DFT results

| Compound | Symmetry | Theory | Electronic permittivity in r2SCAN | expt. |
|---|---|---|---|---|
| rhombohedral barium metatitanate | - | r²SCAN, on the structure from r²SCAN | 5.24 | BaTiO3 (P4mm): electronic permittivity = 5.8 (from n squared) |
| HgGa4Sb4Te | R3m | r²SCAN, on the structure from HSEsol | 15.18 | - |